Computed values

O vacancy with added SH near the interface of amorphous Al2O3 on amorphous InGaZnO4, 0.2 Å from interface 1 on the amorphous InGaZnO4 side / TASK (remark: one site in one model; a metastable level in HSE06; the glass itself may hold the carrier; the passivant doesn't stay bonded at the defect; the same calculation in HSE06 missed its lab check) / Et − Ev (+3/+2), a-InGaZnO4 1.69 eV / Et − Ev (+2/+1), a-InGaZnO4 0.62 eV
N_O accompanied by added H near the interface of an a-SiO2 layer on a-InGaZnO4 (model #2), 1.5 Å from interface 1 on the amorphous InGaZnO4 side / HSE06 (remark: one site in one model; a metastable level; the passivant doesn't stay bonded at the defect; a nearby site is lower; a lower state of another sort isn't counted; includes a wider rearrangement of the stack; an unsure charge correction; its depth differs with its charge; this method missed its lab check) / Et − Ev (+4/+3), a-InGaZnO4 1.52 eV